Calculated properties

formula; case; method; remark; reactant-state energy relative to the neutral site and a H atom in vacuum [eV]; TS energy vs. the neutral site alone plus a free H atom [eV]; final-state energy referenced to the neutral site and a free hydrogen atom [eV]
an O vacancy near the interface of SiO2 on the polar faces of Al0.25Ga0.75N; 1.1 Å into the amorphous SiO2 from interface 2, the N face, (000-1), of Al0.25Ga0.75N against SiO2, total charge 0, reaction: Si-Si + a free H atom → Si• + H-Si, or a bridge of H; hybrid DFT (HSE06); "one path at one site in one model; not checked against measurements"; 0.01; 0.64; -1.06